First-principles data

Compound	Space group	Theory	Result
monoclinic Ca7BeZr12O32	#8	DFT (r2SCAN)	E_form -3.5 eV/atom
Na2MgSnTe4	I-42m	hybrid DFT (HSE06)	calculated min. direct gap 1.34 eV; calculated band-gap energy (incl. SOC) 1.16 eV
KInTe2	I4/mcm	r2SCAN+rVV10	modulus of rigidity 14 GPa; Young's modulus 35 GPa
Lu8NiGe3O20	P1	DFT (r2SCAN)	volume 13 Å³ per atom